Simulation summary

| compound | symmetry | functional | result |
|---|---|---|---|
| C₈H₁₀Cl₂N₆Zn | C2/c | r²SCAN+rVV10 | electron effective mass m* 3.00 m0 |
| intermetallic Hf₄Ir₃Pd | Pm | r²SCAN | average interband ε₂ between 800 and 2500 nm 34 |